Calculated properties

TlAuCl4 (thallium gold chloride) (space group C2/c), gap: HSE06, wavelength: 589, thickness: 500 by r2SCAN+rVV10 with independent particles and HSE06's gap, where absorption reaches 1 per μm => photon energy at which absorption reaches 1 per μm 2.60 eV
CaLa2GeCl4 (space group P-3m1) by r2SCAN+rVV10 with independent particles and G0W0's gap, where absorption reaches 1 per μm (remark: by direct transitions alone, 0.18 eV above the indirect gap) => photon energy at which absorption reaches 1 per μm 0.97 eV
In2ZrBr6 (indium zirconium bromide) (space group P4/mnc) by r2SCAN+rVV10 with independent particles and HSE06's gap, where absorption reaches 1 per μm => photon energy at which absorption reaches 1 per μm 3.16 eV
HoBiCd2O6 (holmium bismuth cadmium oxide) (space group R3), gap: HSE06, wavelength: 589, thickness: 500 by PBE with independent particles and HSE06's gap, where absorption reaches 1 per μm => photon energy at which absorption reaches 1 per μm 3.19 eV
In2TiOF4 (space group Pnma) by r2SCAN+rVV10 with independent particles and HSE06's gap, where absorption reaches 1 per μm (remark: by direct transitions alone, 0.21 eV above the indirect gap) => photon energy at which absorption reaches 1 per μm 2.62 eV
SbTeI (space group C2/m) by r2SCAN+D4 with independent particles and r2SCAN+D4's gap, where absorption reaches 1 per μm (remark: by direct transitions alone, 0.46 eV above the indirect gap) => photon energy at which absorption reaches 1 per μm 1.42 eV
AgNbMoO6 (silver niobium molybdenum oxide) (space group Ima2) by r2SCAN with independent particles and HSE06's gap, where absorption reaches 1 per μm (remark: by direct transitions alone, 0.13 eV above the indirect gap) => photon energy at which absorption reaches 1 per μm 3.72 eV
NaNbO2 (sodium niobium oxide) (space group P63/mmc) by an independent-particle absorption spectrum (r2SCAN, shifted to HSE06's gap) (remark: by direct transitions alone, 0.14 eV above the indirect gap) => photon energy at which absorption reaches 1 per μm 2.39 eV
Ba10N5Br4Cl (space group R-3m) by r2SCAN+rVV10 with independent particles and HSE06's gap, where absorption reaches 1 per μm (remark: 0.49 eV above the gap) => photon energy at which absorption reaches 1 per μm 2.39 eV
CsRbS (cesium rubidium sulfide) (space group Pnma), gap: HSE06, wavelength: 589, thickness: 500 by r2SCAN+rVV10 with independent particles and HSE06's gap, where absorption reaches 1 per μm => photon energy at which absorption reaches 1 per μm 3.62 eV
AsSeBr (space group P21/m) by an independent-particle absorption spectrum (r2SCAN, shifted to HSE06's gap) (remark: by direct transitions alone, 0.12 eV above the indirect gap) => photon energy at which absorption reaches 1 per μm 1.74 eV
Sn5O2(PO4)2 (space group C2) by r2SCAN with independent particles and HSE06's gap, where absorption reaches 1 per μm (remark: by direct transitions alone, 0.76 eV above the indirect gap) => photon energy at which absorption reaches 1 per μm 3.24 eV
SrCaTi2O6 (strontium calcium titanium oxide) (space group Cmcm) by r2SCAN with independent particles and HSE06's gap, where absorption reaches 1 per μm => photon energy at which absorption reaches 1 per μm 3.84 eV
Au2S (gold sulfide) (space group Pn-3m) by an independent-particle absorption spectrum (r2SCAN, shifted to HSE06's gap) => photon energy at which absorption reaches 1 per μm 2.89 eV, electronic permittivity by independent particles 6.84, Abbe number 9.7, spread of the onset of absorption between polarisations 0.00 eV, theoretical height of the onset of absorption above the band gap 0.00 eV
KAuS2 (potassium gold sulfide) (space group C2/m) by r2SCAN+rVV10 with independent particles and HSE06's gap, where absorption reaches 1 per μm (remark: by direct transitions alone, 1.11 eV above the indirect gap) => photon energy at which absorption reaches 1 per μm 2.63 eV
K2TeO3 (space group P-3) by an independent-particle absorption spectrum (r2SCAN, shifted to HSE06's gap) (remark: by direct transitions alone, 0.22 eV above the indirect gap) => photon energy at which absorption reaches 1 per μm 4.98 eV
Li2BeO2 (space group P-3m1), gap: HSE06, wavelength: 589, thickness: 500 by r2SCAN+rVV10 with independent particles and HSE06's gap, where absorption reaches 1 per μm => photon energy at which absorption reaches 1 per μm 7.18 eV
Ba3Ga2N4 (barium gallium nitride) (space group Pnna), gap: HSE06, wavelength: 589, thickness: 500 by r2SCAN with independent particles and HSE06's gap, where absorption reaches 1 per μm (remark: by direct transitions alone, 0.28 eV above the indirect gap) => photon energy at which absorption reaches 1 per μm 2.91 eV
Na3Hg6Sn4F23 (space group C2) by r2SCAN with independent particles and HSE06's gap, where absorption reaches 1 per μm (remark: by direct transitions alone, 0.17 eV above the indirect gap) => photon energy at which absorption reaches 1 per μm 3.34 eV
PTeBr9 (space group Ima2) by an independent-particle absorption spectrum (r2SCAN+D4, shifted to HSE06's gap) (remark: by direct transitions alone, 0.21 eV above the indirect gap) => photon energy at which absorption reaches 1 per μm 2.35 eV
Hg3As2O2F8 (space group P-1) by r2SCAN+rVV10 with independent particles and HSE06's gap, where absorption reaches 1 per μm => photon energy at which absorption reaches 1 per μm 0.90 eV
In3PO4 (space group P63) by r2SCAN+rVV10 with independent particles and HSE06's gap, where absorption reaches 1 per μm (remark: by direct transitions alone, 1.01 eV above the indirect gap) => photon energy at which absorption reaches 1 per μm 1.87 eV
Cs2PtSb2 (cesium platinum antimonide) (space group Cmcm) by r2SCAN+rVV10 with independent particles and r2SCAN+rVV10's gap, where absorption reaches 1 per μm (remark: by direct transitions alone, 0.09 eV above the indirect gap) => photon energy at which absorption reaches 1 per μm 1.01 eV
Sr3SnTe4 (strontium tin telluride) (space group Fmm2) by r2SCAN+rVV10 with independent particles and HSE06's gap, where absorption reaches 1 per μm (remark: by direct transitions alone, 0.04 eV above the indirect gap) => photon energy at which absorption reaches 1 per μm 1.68 eV
AgScS2 (silver scandium sulfide) (space group Pnma) by r2SCAN with independent particles and HSE06's gap, where absorption reaches 1 per μm (remark: by direct transitions alone, 0.33 eV above the indirect gap) => photon energy at which absorption reaches 1 per μm 2.69 eV
TlNi2S3 (thallium nickel sulfide) (space group R-3m), gap: HSE06, wavelength: 589, thickness: 500 by r2SCAN+rVV10 with independent particles and HSE06's gap, where absorption reaches 1 per μm (remark: by direct transitions alone, 0.10 eV above the indirect gap) => photon energy at which absorption reaches 1 per μm 1.31 eV
Cs2BaO2 (space group Pbcn) by r2SCAN+rVV10 with independent particles and HSE06's gap, where absorption reaches 1 per μm (remark: 1.00 eV above the gap) => photon energy at which absorption reaches 1 per μm 3.84 eV
Ba2CdAs2 (barium cadmium arsenide) (space group Cmc21), gap: HSE06, wavelength: 589, thickness: 500 by r2SCAN+rVV10 with independent particles and HSE06's gap, where absorption reaches 1 per μm => photon energy at which absorption reaches 1 per μm 1.29 eV
Tl3NbTe4 (thallium niobium telluride) (space group I-43m), gap: HSE06, wavelength: 589, thickness: 500 by r2SCAN+rVV10 with independent particles and HSE06's gap, where absorption reaches 1 per μm => photon energy at which absorption reaches 1 per μm 1.85 eV
K4ZrSe4 (potassium zirconium selenide) (space group P-43m) by r2SCAN with independent particles and HSE06's gap, where absorption reaches 1 per μm (remark: by direct transitions alone, 0.10 eV above the indirect gap) => photon energy at which absorption reaches 1 per μm 3.65 eV
Cs2SnI6 (space group Fm-3m) by r2SCAN+rVV10 with independent particles and r2SCAN+rVV10's gap, where absorption reaches 1 per μm => photon energy at which absorption reaches 1 per μm 0.77 eV
Cs2PdS2 (cesium palladium sulfide) (space group Immm) by r2SCAN+rVV10 with independent particles and HSE06's gap, where absorption reaches 1 per μm (remark: by direct transitions alone, 0.67 eV above the indirect gap) => photon energy at which absorption reaches 1 per μm 2.88 eV